Computed values

Calculations on LuUF6 [P21/m] with DFT (r2SCAN) yield a formation energy of -4.18 eV/atom.
With r²SCAN+rVV10, we obtain for Tl2AuNbO4 [P4/mmm] a formation energy of -1.62 eV/atom.
With DFT (r2SCAN), we obtain for V3Cr2OsSi2 [Pmm2] (no spin) a formation energy of -0.43 eV/atom.
Calculations on K2Ag3Pb2O6 [P-31m] with DFT (r2SCAN) yield a formation energy of -0.90 eV/atom.